Formula & Space group & System & Method & True shear stress τ at γ = 1.4% [GPa] & True shear stress τ at γ = 3.5% [GPa] & True shear stress τ at γ = 7% [GPa] & True shear stress τ at γ = 10.5% [GPa] & True shear stress τ at γ = 14% [GPa] & True shear stress τ at γ = 17.5% [GPa] \\
\hline
indium(III) phosphide & F$\bar{4}$3m & ordered substitutional alloy with As occupying 1/8 of the P sites, In$_{8}$P$_{7}$As (F$\bar{4}$3m), uncharged cell, pure shear stress on (111) along [11$\bar{2}$], other stresses zero & GGA-PBEsol & 0.34 & 0.81 & 1.52 & 2.13 & 2.64 & 3.05 \\